Calculated properties

Ga on Si's site near the interface of amorphous SiO2 on amorphous InGaZnO4 (1.0 Å into the amorphous SiO2 from interface 2, at a site bonded to 4 O) was studied in HSE06 (remark: one site in one model), where its total spin magnetic moment (q = +1) equals 0.00 μB, its closest-neighbor bond length of the Ga atom, to O, charge state +1 equals 1.799 Å and its IAO charge of the Ga atom, charge state +1 equals 1.22 e.

the C-for-Si substitution in the near-interface region of the SiO2/4H-SiC(11-20) stack (0.9 Å deep in the 4H-SiC at interface 1, bonded to 3 C atoms and 1 O atoms) was studied in HSE06 (remark: one site in one model), where its total spin magnetic moment (q = -1) equals 1 μB, its d_min of the C atom (bond to C, q = -1) equals 1.541 Å, its IAO charge of the C atom, charge state -1 equals 0.00 e and its maximum on-site spin moment from Hirshfeld partitioning, on C, charge state -1 equals 0.47 μB.

interstitial O near the SiO2/Si0.75Ge0.25(001) interface, with the Si0.75Ge0.25 strained to Si (1.0 Å into the Si0.75Ge0.25 from interface 2, bonded to 2 Si at charge 0) was studied in HSE06 (remark: one site in one model), where its total spin magnetic moment (q = 0) equals 0.00 μB, its closest-neighbor bond length of the O atom, to Si, charge state 0 equals 1.604 Å and its IAO charge of the O atom, charge state 0 equals -0.92 e.

an O vacancy with added 2 H near the interface of orthorhombic Hf0.5Zr0.5O2(100) on amorphous SiO2 (1.8 Å into the orthorhombic Hf0.5Zr0.5O2 from interface 1) was studied in HSE06 (remark: one site in one model), where its total spin magnetic moment (q = -1) equals 1 μB and its maximum on-site spin moment from Hirshfeld partitioning, on Zr, charge state -1 equals 0.59 μB.

an O vacancy with added S near the interface of amorphous HfO2 on amorphous Al2O3 (0.1 Å into the amorphous Al2O3 from interface 1) was studied in HSE06 (remark: one site in one model; the passivant doesn't stay bonded at the defect; its depth differs with its charge), where its total spin magnetic moment (q = +4) equals 0.00 μB, its closest-neighbor bond length of the S atom, to O, charge state +4 equals 1.559 Å and its IAO charge of the S atom, charge state +4 equals 0.92 e.

Within HSE06, the H-decorated V_O near the interface between SiO2 and the polar GaN surfaces (5.8 Å into amorphous SiO2 from interface 1 (Ga face, (0001), of GaN)) (remark: one site in one model) is found to have a total spin magnetic moment (q = +1) of 0.00 μB, a closest-neighbor bond length of the H atom, to Si, charge state +1 of 1.463 Å and an IAO charge of the H atom, charge state +1 of -0.18 e.

Within HSE06, an O vacancy near the interface of HfO2/SiO2 on Si(001) (model 2) (1.1 Å into the amorphous HfO2 from interface 3, the second interface of SiO2 with HfO2, at a site bonded to 2 Hf + 1 Si) (remark: one site in one model) is found to have a total spin magnetic moment (q = +2) of 0.00 μB and a shortest Hf-Hf distance across the vacancy in charge state +2 of 3.32 Å.

missing O atom with S added, near the boundary of amorphous HfO2 on amorphous SiO2 (z = 0.3 Å into amorphous HfO2, with z = 0 at interface 1) was studied in HSE06 (remark: one site in one model), where its total spin magnetic moment (q = +3) equals 1 μB, its closest-neighbor bond length of the S atom, to O, charge state +3 equals 1.515 Å, its IAO charge of the S atom, charge state +3 equals 0.62 e and its maximum on-site spin moment from Hirshfeld partitioning, on S, charge state +3 equals 0.47 μB.

an O vacancy with added N near the interface of amorphous SiO2 on β-Ga2O3(-201) (1.0 Å into β-Ga2O3 from interface 1) was studied in HSE06 (remark: one site in one model), where its total spin magnetic moment (q = 0) equals 1 μB, its closest-neighbor bond length of the N atom, to Si, charge state 0 equals 1.771 Å, its IAO charge of the N atom, charge state 0 equals -0.67 e and its maximum on-site spin moment from Hirshfeld partitioning, on N, charge state 0 equals 0.73 μB.

a Ga vacancy decorated with H near the interface of an Al2SiO5 overlayer on GaN(0001) (depth 3.5 Å in the GaN, Ga-polar (0001) face against Al2SiO5, interface 1) was studied in HSE06 (remark: one site in one model), where its total spin magnetic moment (q = -1) equals 1 μB, its closest-neighbor bond length of the H atom, to N, charge state -1 equals 1.027 Å, its IAO charge of the H atom, charge state -1 equals 0.32 e and its maximum on-site spin moment from Hirshfeld partitioning, on N, charge state -1 equals 0.73 μB.

Within rev-vdW-DF2 on r²SCAN+rVV10 geometries, one O atom on free-standing graphene with a single C vacancy whose 3 rim atoms are replaced by N (at the transition state for permeation) (remark: bonds of the sheet break open) is found to have a M_tot (spin) of 0.89 μB.

interstitial Ag near the a-Al2O3/a-InGa3Zn2O8 interface (depth 1.5 Å in amorphous InGa3Zn2O8 measured from interface 2, bonds to 4 O in the +3 charge state and to 3 O and 1 Zn in the +1 state) was studied in HSE06 (remark: one site in one model; the defect moves or rebonds away from this site), where its total spin magnetic moment (q = +2) equals 1 μB, its closest-neighbor bond length of the Ag atom, to O, charge state +2 equals 2.056 Å, its IAO charge of the Ag atom, charge state +2 equals 1.12 e and its maximum on-site spin moment from Hirshfeld partitioning, on Ag, charge state +2 equals 0.45 μB.

an O vacancy with 2 N in place of 2 O beside it near the interface of amorphous HfO2 on amorphous InGa3Zn2O8 (z = 0.7 Å into amorphous InGa3Zn2O8, with z = 0 at interface 1) was studied in HSE06 (remark: one site in one model; involves a charge at which two N have bonded as N2 or its anion; the defect moves or rebonds away from this site), where its total spin magnetic moment (q = +5) equals 1 μB and its maximum on-site spin moment from Hirshfeld partitioning, on N, charge state +5 equals 0.54 μB.

Au on Si's site with added H near the interface of Si4O5N2 on Si(001) (3.4 Å into the Si from interface 1) was studied in HSE06 (remark: one site in one model), where its total spin magnetic moment (q = -2) equals 0.00 μB.

Within HSE06-D3(BJ) on r²SCAN+rVV10 geometries, one N atom on free-standing graphene with a six-carbon vacancy (one hexagon) functionalized with 6 H atoms, one per rim carbon (at the transition state for permeation) (remark: bonds of the sheet break open) is found to have a M_tot (spin) of 1 μB.

Within HSE06, an N-vacancy–2H complex near the interface of a Si3N4 overlayer on the polar GaN faces (depth 6.0 Å in the GaN, N-polar (000-1) face against Si3N4, interface 2) (remark: one site in one model) is found to have a total spin magnetic moment (q = 0) of 1 μB and a maximum on-site spin moment from Hirshfeld partitioning, on Ga, charge state 0 of 0.17 μB.

Within HSE06, Te on S's site beside a vacancy of S across the layer in free-standing monolayer 2H-WS2 (remark: such sites, shapes and spins missed their lab check) is found to have a net spin magnetic moment (q = 0) of 0.0 μB, a shortest Te–W bond length, charge state 0 of 2.69 Å, a Te Bader charge, charge state 0 of -0.18 e, a net spin magnetic moment (q = -1) of 1 μB, a shortest Te–W bond length, charge state -1 of 2.69 Å and a Te Bader charge, charge state -1 of -0.26 e.

Within HSE06, V_O near the Al2O3/InP(001) interface (In-terminated InP) (0.1 Å into the amorphous Al2O3 from interface 1, the upper cation-terminated (001) face of InP against Al2O3, at a site bonded to 1 Al + 2 In) (remark: one site in one model) is found to have a total spin magnetic moment (q = -2) of 0.00 μB and a closest Al···In approach across the vacancy at charge state -2 of 2.68 Å.

atomic chlorine (one atom) on freestanding 1L 1H-WS2 with one vacancy in the top S sublayer (final site for approach from above) was studied in rev-vdW-DF2 on r²SCAN+rVV10 geometries, where its M_tot (spin) equals 1 μB.

a vacant Ge site near the boundary between Al2O3 and a Ge(001) substrate (on the Ge side, 4.7 Å from interface 1 (Al2O3 on the top (001) face of Ge), site with 4 Ge nearest neighbors) was studied in HSE06 (remark: one site in one model), where its total spin magnetic moment (q = +1) equals 1 μB, its shortest Ge-Ge distance across the vacancy in charge state +1 equals 3.30 Å and its maximum on-site spin moment from Hirshfeld partitioning, on Ge, charge state +1 equals 0.34 μB.

interstitial H near the interface of pseudomorphic Si on Si0.75Ge0.25(001) (4.1 Å from interface 1 inside Si0.75Ge0.25, charge-dependent bonding: 2 Si at +1, 1 Si at -1) was studied in HSE06 (remark: one site in one model), where its total spin magnetic moment (q = -1) equals 0.00 μB, its closest-neighbor bond length of the H atom, to Si, charge state -1 equals 1.635 Å and its IAO charge of the H atom, charge state -1 equals -0.22 e.

Within HSE06, H interstitial near the o-Hf0.5Zr0.5O2(100)/a-Al2O3 interface (d = 2.1 Å from interface 2 into a-Al2O3, bonding: 1 O (q = +1), 1 Al (q = -1)) (remark: one site in one model) is found to have a total spin magnetic moment (q = +1) of 0.00 μB, a closest-neighbor bond length of the H atom, to O, charge state +1 of 1.011 Å and an IAO charge of the H atom, charge state +1 of 0.38 e.

Within HSE06, N_O near the Al2O3/Al0.25Ga0.75N(0001) interface (2.9 Å into amorphous Al2O3 from interface 2 (N face, (000-1), of Al0.25Ga0.75N), site bonded to 3 Al) (remark: one site in one model) is found to have a total spin magnetic moment (q = +3) of 2 μB, a closest-neighbor bond length of the N atom, to O, charge state +3 of 1.215 Å, an IAO charge of the N atom, charge state +3 of -0.22 e and a maximum on-site spin moment from Hirshfeld partitioning, on O, charge state +3 of 0.86 μB.

S_O near the interface of monolayer MoS2 capped with amorphous HfO2 (within a-HfO2, 1.4 Å beyond interface 2, first shell of 3 Hf) was studied in HSE06+D3(BJ) (remark: one site in one model), where its total spin magnetic moment (q = +6) equals 0.00 μB, its closest-neighbor bond length of the S atom, to O, charge state +6 equals 1.472 Å and its IAO charge of the S atom, charge state +6 equals 1.42 e.